Calculated properties

DFT (LDA) run on monoclinic ordered MgNbI0.5Br3.5 (Cm, No. 8) (remark: doubtful: it includes the strain energy of another functional's geometry) finished: E_form = -1.27 eV atom⁻¹
TM run on tetragonal SnFeCo2 (P4/mmm, No. 123) finished: E_form = -0.09 eV atom⁻¹
DFT-HSE06 run on cubic SnCu2Zr (Fm-3m, No. 225) finished: E_form = -0.21 eV atom⁻¹
optB86b-vdW run on cubic Pt2Nb (Fd-3m, No. 227) finished: E_form = -0.27 eV atom⁻¹